## amorphous oxide of Ga and Zn in the atomic ratio 1:2, O atom (bonded to 1 Ga and 3 Zn; 2.94 Å from the defect) at interstitial H (charge -1; as H on metal; nearest metals Zn at 1.6 Å, Zn at 1.7 Å, Zn at 2.9 Å, Zn at 3.1 Å and Ga at 3.2 Å)
DFT (r2SCAN) results
remark: such values missed their lab check; a learned potential made the glass; usually not the lowest form at this charge
oxygen-17 quadrupolar coupling C_Q: 3.00 MHz
quadrupolar asymmetry parameter ηQ: 0.30